Computed values

r2SCAN predicts that SrCa2Pd2 in C2/c has a field gradient Vzz (Sr) of 5.76 ×10²¹ V/m², a field gradient's asymmetry (Sr) of 0.20, a quadrupole coupling size (Sr) of 42.5 MHz, a highest NQR line (Sr) of 7.06 MHz, a field gradient Vzz (Ca) of 3.22 ×10²¹ V/m² and a field gradient's asymmetry (Ca) of 0.79.

r2SCAN+U gives FeNa2F6 in I4/mmm a gap slope with pressure of -35.2 meV/GPa, a calculated gap slope with log volume of 1.13 eV, a calculated least direct gap slope with log volume of 1.10 eV, a log moment slope with log volume of 0.03 and a hydrostatic bulk modulus of 32.3 GPa.

r2SCAN gives Ru2Y3Ca in P4/mmm a wavelength (dip in reflectance) of 410 nm and a reflectance (dip in reflectance) of 35 %.

r2SCAN+rVV10 gives KAgSbBr5 in C2/c a field gradient Vzz (Sb) of 6.13 ×10²¹ V/m², a field gradient's asymmetry (Sb) of 0.51, a quadrupole coupling size (Sb) of 80.4 MHz and a highest NQR line (Sb) of 23.0 MHz.

r2SCAN predicts that CaScPt2Al in I-4m2 has a plasma frequency of 4.12 eV, a rms Fermi velocity of 5.27 ×10⁵ m/s, a resistivity times mean free path of 16.1 ×10⁻¹⁶ Ω m², a lowest plasma frequency of 4.11 eV, a highest plasma frequency of 4.12 eV and a resistivity times mean free path along best axis of 16.0 ×10⁻¹⁶ Ω m².

r2SCAN gives GaPt2Mg in I4/mmm a states at the Fermi level per eV per atom of its element (Pt 5d) of 0.14, a states at the Fermi level per eV per atom of its element (Ga 4s) of 0.056 and a states at the Fermi level per eV per atom of its element (Ga 4p) of 0.28.

r2SCAN gives AgPd2IrSc4 in R-3m a volume of 18.0 Å³/atom.

r2SCAN+rVV10 predicts that beta-K2SO4-type ZnRb2Br4 has a gap slope with pressure of 34.9 meV/GPa, a calculated gap slope with log volume of -0.50 eV, a calculated least direct gap slope with log volume of -0.50 eV and a hydrostatic bulk modulus of 14.4 GPa.

r2SCAN+rVV10 gives UScAgSe4 in Imma an energy above hull of 17 meV/atom, a cohesive energy of 4.83 eV/atom, a density of 6.28 g/cm³ and a formation energy with spin-orbit coupling of -1.369 eV/atom.

r2SCAN predicts that PtMo2Ta3 in P4/mmm has a permittivity at 633 nm (ε1) of 0.04 and a permittivity at 633 nm (ε2) of 41.

r2SCAN gives PdTi11P8 in Pbam a mean Bader charge (Ti) of 1.35 e, a mean Bader charge (Pd) of -0.85 e and a mean Bader charge (P) of -1.75 e.

r2SCAN predicts that TaP in P-6m2 has an absorption of a small sphere in water (400 to 700 nm) of 9.9 μm²/μm³ and an absorption of a small sphere in water (700 to 1350 nm) of 3.0 μm²/μm³.

HSE06 predicts that SmPm5N6 in C2/m (remark: 4f levels left out) has a calculated band gap of 0.62 eV.

r2SCAN gives Mo2Gd2C3 in C2/m a mean Bader basin volume (Gd) of 16.7 Å³, a mean Bader basin volume (Mo) of 16.6 Å³ and a mean Bader basin volume (C) of 13.1 Å³.

r2SCAN predicts that Ga5Rh2La in Immm has a volume of 18.2 Å³/atom.

r2SCAN+U gives K2Cu5(OH)4Cl8·2H2O in Pc a magnetisation of 0.026 T.